Calculated properties

Cs2NpBr6 (Fm-3m) by hybrid DFT (HSE06) -> largest on-site spin moment 3.197 Bohr magnetons
NaMnCl3 (R-3) by DFT (PBEsol) -> largest on-site spin moment 4.446 Bohr magnetons
FeB4O7 (Cmcm), Al substituting for Fe, 1 in 4 by r2SCAN+rVV10 (remark: doubtful: the run may have ended in a false, metastable or unconverged electronic or spin state) -> largest on-site spin moment 3.246 Bohr magnetons
Zr2Mn2AgLiS8 (Imm2) by DFT (PBEsol) (remark: not the ground state) -> largest on-site spin moment 3.394 Bohr magnetons, enthalpy of mixing ΔH_mix from the Imma end members LiMnZrS4 and AgMnZrS4 -0.450 meV per atom
YFeF6 (Fm-3m), (001) surface, 12.3 Å film by hybrid DFT (HSE06) -> largest on-site spin moment 4.289 Bohr magnetons
TaFeSr2O6 (P21/c) by hybrid DFT (HSE06) (remark: not the ground state) -> largest on-site spin moment 4.199 Bohr magnetons
RhSe2O8 (C2/m) by rev-vdW-DF2 -> largest on-site spin moment 0.543 Bohr magnetons
Ga12FeY4 (Im-3m) by r2SCAN+rVV10 -> largest on-site spin moment 2.418 Bohr magnetons
stillwellite-type strontium borophosphate, neutral H at an interstitial site (H(i)), 24-atom simulation cell by DFT (r2SCAN) (remark: doubtful: differences from other cells or methods may come from unequal k-meshes, smearings or other settings) -> largest on-site spin moment 0.677 Bohr magnetons
CrInSr3O6 (R-3c), In-site Cd (Cd(In)), 1 out of 4 by DFT (r2SCAN) (remark: not the ground state; doubtful: the run may have ended in a false, metastable or unconverged electronic or spin state) -> largest on-site spin moment 2.460 Bohr magnetons
NbTiY2Si2 (P-4m2), neutral Ti antisite on the Nb site (Ti(Nb)), 24-atom simulation cell by DFT (r2SCAN) -> largest on-site spin moment 0.895 Bohr magnetons
perovskite erbium manganite(001) surface, film 5.2 angstroms in thickness by hybrid DFT (HSE06) -> largest on-site spin moment 3.675 Bohr magnetons
TiMn2S4 (Cm) by HSE12 -> largest on-site spin moment 3.963 Bohr magnetons
VOF2 (Imm2) by DFT (r2SCAN) -> largest on-site spin moment 1.066 Bohr magnetons
RuLa2BaO6 (R-3) by N12 -> largest on-site spin moment 1.423 Bohr magnetons
BaOsCoO6 (P312) by r2SCAN-L -> largest on-site spin moment 0.651 Bohr magnetons